| compound | symmetry | system | method | formation energy per atom [eV atom⁻¹] | experiment |
|---|---|---|---|---|---|
| Pb2CoTaO6 | Fm-3m | - | r2SCAN | -1.88 | - |
| RbOH·4H2O | Cmm2 | - | r2SCAN+rVV10 | -1.15 | - |
| UMoC2 | Pnma | - | r2SCAN | -0.38 | - |
| KCrP2S7 | C2 | - | PBE | -0.56 | - |
| LiPdRhI6 | Fdd2 | - | r2SCAN+rVV10 | -0.48 | - |
| Ni2B | C2/m | no spin | r2SCAN | -0.27 | Ni2B (tetragonal, I4/mcm): formation enthalpy -63.8 kJ/mol, or -0.22 eV/atom (298 K) |
| Rb2TiBr6 | Fm-3m | - | r2SCAN+rVV10 | -1.71 | formation enthalpy -1517 kJ/mol, or -1.747 eV/atom |
| NO3Cl | P212121 | - | HSE06+D3 | -0.07 | - |